{"compound": "AlN", "system": "Cl_N defect, charge -1, spin 1/2, about Cs symmetry, nucleus: Cl with 4 Al at 2.10 to 2.36 Å, part of the defect, 2.31 Å from the atom with the most spin", "method": "r²SCAN on HSE06 geometries", "remark": "the isotropic part lacks core polarization; in a test radical the isotropic part was over 25% off the all-electron value", "isotropic part of the ³⁵Cl hyperfine interaction [MHz]": 4.04, "³⁵Cl dipolar hyperfine constant T (A∥ = a_iso + 2T) [MHz]": 6.21}
{"compound": "polar orthorhombic ZrO2", "system": "Ti_Zr defect", "method": "DD-RSH-CAM", "remark": "this method missed its lab check on levels", "free-to-bound emission linewidth at 300 K (hole capture in charge state -1) [eV]": 0.75}
{"compound": "beta-Si3N4", "space_group": "P6_3/m", "system": "Pt_Si defect, charge +1, spin 1/2, about Cs symmetry, nucleus: Si with 4 N at 1.72 to 1.75 Å, 2.98 Å from the atom with the most spin, mean of 2 alike", "method": "PBEsol on HSE06 geometries", "remark": "the isotropic part lacks core polarization", "isotropic HFCC of ²⁹Si [MHz]": -7.96, "anisotropic ²⁹Si hyperfine constant b (A∥ = a + 2b) [MHz]": -0.86}
{"compound": "an extra Cu atom in amorphous Hf2Si2O5N2", "system": "charge 0, mean over cells", "method": "DFT-r2SCAN", "remark": "a learned potential made the glass; charge or spin leaves the guest in some cells", "Bader charge of Cu at the start of migration [e]": 0.45, "total spin moment at the initial state (IS) of the hop [μB]": 1, "nearest-neighbor distance of Cu in the initial state of migration [Å]": 1.92, "E_strain of the glass (initial state of migration) [eV]": 1.18}
{"compound": "a-SiO2 (4.1 OH/nm²)", "system": "N atom (bonded to 2 C and Al; accepting an H bond from O) of intact adsorbed Al(NMe2)3, surface concentration Γ = 0.69 nm⁻²", "method": "PBEsol ΔSCF on r²SCAN+rVV10 geometries", "remark": "its lab check passed, but had no case like this; one small patch, and a learned potential made the glass; the surface is metastable, as it has a lower form; at best metastable, as a reacted form is lower", "N 1s XPS binding energy referred to the vacuum level of the surface before adsorption and calibrated to a single measured peak [eV]": 404.14}
{"compound": "dissociative electron attachment to gas-phase CF3CHO yielding H⁻ and CF3CO", "system": "parent molecule: trifluoroacetaldehyde", "method": "CCSD(T)//ωB97X-D3(BJ)", "remark": "not checked against measurements", "minimum energy thermochemically required for the reaction at 0 K [eV]": 3.20}
{"compound": "ReBe2", "space_group": "P6_3/mmc", "system": "grain-boundary-free, perfectly rough surfaces (p = 0), orientationally averaged", "method": "r²SCAN + a Boltzmann size-effect model", "remark": "not checked against measurements; its bulk resistivity comes from a calculation that missed its lab check", "electrical resistivity as a 5 nm thin film at 295 K [μΩ-cm]": 25.2, "electrical resistivity as a 10 nm thin film at 295 K [μΩ-cm]": 20.2, "electrical resistivity as a 20 nm thin film at 295 K [μΩ-cm]": 17.7, "electrical resistivity as a 50 nm thin film at 295 K [μΩ-cm]": 16.2}
{"compound": "an NbOI2-type monolayer of NbOI2", "system": "at -2% biaxial strain, relaxed from a polar start", "method": "r²SCAN+rVV10", "remark": "not checked against measurements; it has no polar well", "Nb-O distance (Nb with 6 neighbors) [Å]": 1.91, "smallest Nb-I separation for Nb atoms having 6 neighbors [Å]": 2.78, "d_max(Nb–I) for 6-coordinated Nb [Å]": 2.88}
{"compound": "fluorinated monoclinic HfO2(001), with 7.6 bridging F per nm², after adsorbing 7.6 HF per nm²", "system": "in-plane supercell area: 1.05 nm2", "method": "r²SCAN+rVV10", "remark": "a rebuilt layer, which a real surface needn't reach; from a provisional projection; the starting surface has a lower form", "initial average ICOHP of the back bonds to fluorine and oxygen left intact by the modification, for surface hafnium that binds 1 of the introduced fluorine atoms [eV]": -4.39, "avg. ICOHP of intact Hf–F/Hf–O back bonds, after modification, surface Hf with 1 added F [eV]": -4.04}
{"compound": "tetragonal HfO2 in P42/nmc with Al at 12.5% and Ti at 6.25% of the cation sites and O vacancies at 3.12% of the O sites for charge neutrality", "system": "fully relaxed Hf26Al4Ti2O62 supercell, one special quasi-random structure", "method": "DFT (LDA)", "remark": "not checked against measurements; the tetragonal cell is distorted, and is tetragonal only on average", "shortest axis of the pseudocubic unit cell [Å]": 4.970, "intermediate pseudocubic lattice parameter [Å]": 4.981, "longest edge of the pseudocubic cell [Å]": 5.082}
{"compound": "bare Cu(111)", "system": "ordered monolayer of the phosphonic acid C6H7O3P (R-PO(OH)2 → RPO3H* + ½ H2, R = phenyl), 5.21 molecules per nm², 2 per cell", "method": "optB88-vdW on rev-vdW-DF2 geometries", "remark": "not checked against measurements; noisy by about 0.05 eV", "Φ_bare [eV]": 5.08}
{"compound": "the gas-phase dissociative ionization e⁻ + InF3(py) → InF3⁺ + pyridine + 2 e⁻", "system": "py: pyridine", "method": "B2GP-PLYP-D3(BJ)//ωB97X-D3(BJ)", "remark": "not checked against measurements", "minimum energy thermochemically required for the reaction at 0 K [eV]": 14.83}
{"compound": "β-ZrF4(100) surface", "system": "reaction Zr* + 4 F* + SiCl4(g) → Zr vacancy + ZrF3Cl(g) + SiFCl3(g) at a top Zr atom (originally bonded to 6 F), in-plane supercell area: 1.54 nm2", "method": "RPBE//r²SCAN+rVV10", "remark": "r2SCAN+rVV10 missed its lab check on which materials etch", "overall reaction energy per removed atom [eV]": 0.42}
{"compound": "C2H2 on the 2×1 reconstructed Si(100) surface terminated by one H per dimer atom", "system": "intact molecule, surface coverage 0.85 nm^-2", "method": "RPBE-D3//r²SCAN+rVV10", "remark": "not checked against measurements; at best metastable, as a reacted form is lower in r2SCAN+rVV10", "adsorbate binding energy E_b (more negative = stronger binding) [eV]": -0.14}
{"compound": "InGaZnO4 in the amorphous phase", "system": "O atom (bonded to 2 In and 1 Ga; 3.51 Å from the defect) at an O vacancy (charge 0; the missing O was bonded to 2 In and 1 Zn; nearest metals In at 1.7 Å, In at 2.0 Å, Zn at 2.6 Å, Ga at 3.4 Å and Ga at 3.7 Å)", "method": "HSE06 on r²SCAN geometries", "remark": "such values missed their lab check; a learned potential made the glass", "oxygen-17 quadrupolar coupling C_Q [MHz]": 3.71}
{"compound": "the gas-phase ion-pair formation e⁻ + MoCp(CO)(NO) → MoCp(NO)⁻ + CO⁺ + e⁻", "method": "B2GP-PLYP-D3(BJ)//ωB97X-D3(BJ)", "remark": "not checked against measurements; the double hybrid and the other functionals disagree; spin-contaminated", "minimum energy thermochemically required for the reaction at 0 K [eV]": 15.74}